formula  system  theory  remark  defect-induced Si 2p BE shift without final-state effects (mean of 2 atoms 4.5 Å from the defect center) [eV]  initial-state O 1s BE with the defect minus that without it, for one atom 4.5 Å from the defect center [eV]
(001)Si/SiO2 structure (model no. 3)  Si dangling bond (backed by three Si, a centre of the Pb family) with added F (charge 0; 0.5 Å into the Si from the interface; nearest its centre are F at 0.8 Å, Si at 0.8 Å and Si at 2.7 Å) in a stack  PBEsol on HSE06 geometries  atoms' shifts narrowly missed their lab check; one small model of the interface  0.03  -0.04